First-principles data

We ran PBEsol ΔSCF on r2SCAN+rVV10 geometries on a Si atom (in C3H9Si; bonded to 3 C, and to Si of the surface) of reacted SiMe3Cl (split into C3H9Si (on Si) and Cl (on Si)) on Si(111)-2×2 with adatoms plus rest atoms, clean (0.65 nm⁻² coverage) (remark: its lab check passed, but had no case like this; the real surface's full reconstruction is left out; other products may be lower) and found that its Si 2p3/2 binding energy (referenced to the vacuum level of the adsorbate-free surface, calibrated to one measured line) is 104.63 eV and its Si 2p3/2 CLS relative to the substrate component is 0.41 eV.